Calculated properties

fluorinated w-ZnO(10-10) (11.9 F/nm²), ligand transfer F* + AlF(CH3)2 → CH3* + AlF2(CH3), which hands CH3 to a top Zn atom (originally bonded to 4 F and 1 O), periodic surface cell, 1.34 nm² in area by HSE06-D3(BJ)//r²SCAN+rVV10 (remark: not checked against measurements; the surface is metastable, as it has a lower form) -> energy of the most strongly bound state found (relative to the separated reactants) -2.45 eV, reaction energy (from the most strongly bound state found to the separated products) 2.04 eV
HfF4(100) with an extra HfF4 formula unit, ligand transfer F* + BCl3 → Cl* + BFCl2, which hands Cl to the added Hf atom (originally bonded to 6 F), periodic surface cell, 1.52 nm² in area by ωB97M-V//r²SCAN+rVV10 (remark: not checked against measurements) -> energy of the most strongly bound state found (relative to the separated reactants) -1.25 eV, reaction energy (from the most strongly bound state found to the separated products) 0.89 eV
fluorinated β-Ga2O3 (010) surface with an F coverage of 11.6 nm⁻², ligand transfer F* + SiHCl(CH3)2 → Cl* + SiHF(CH3)2, which hands Cl to a top Ga atom (originally bonded to 3 F and 2 O), periodic surface cell, 1.37 nm² in area by ωB97M-V//r²SCAN+rVV10 (remark: not checked against measurements; the surface is metastable, as it has a lower form) -> energy of the most strongly bound state found (relative to the separated reactants) -1.94 eV
ZnF2(110) with one added ZnF2 unit, ligand transfer F* + SiHCl(CH3)2 → Cl* + SiHF(CH3)2, which hands Cl to the added Zn atom (originally bonded to 5 F), 1.65 nm² cell by HSE06-D3(BJ)//r²SCAN+rVV10 (remark: not checked against measurements) -> energy of the most strongly bound state found (relative to the separated reactants) -1.74 eV
LaF3(0001), ligand transfer F* + BCl3 → Cl* + BFCl2, which hands Cl to a top La atom (originally bonded to 9 F; already with 2 Cl in place of as many F), 1.33 nm² cell by RPBE//r²SCAN+rVV10 (remark: not checked against measurements) -> energy of the most strongly bound state found (relative to the separated reactants) -0.50 eV
amorphous Al2O3 with 7.2 F per nm², ligand transfer F* + Zn(CH3)2 → CH3* + ZnF(CH3), which hands CH3 to a top Al atom (originally bonded to 2 O and 2 F), 1.11 nm² cell by rev-vdW-DF2//r²SCAN+rVV10 (remark: not checked against measurements; one patch of a glass that a learned potential made; the surface is metastable, as it has a lower form) -> energy of the most strongly bound state found (relative to the separated reactants) -0.90 eV, reaction energy (from the most strongly bound state found to the separated products) 1.56 eV